{"compound": "NbW2Mo8", "space_group": "C2/m", "system": "-2.4% biaxial strain in the (010) plane", "method": "r2SCAN", "mean atomic volume [Å^3/atom]": 15.4}
{"compound": "BaLa2MgO5", "space_group": "Immm", "method": "MACE-MPA-0 (machine-learned potential)", "mean atomic volume [Å^3/atom]": 15.8}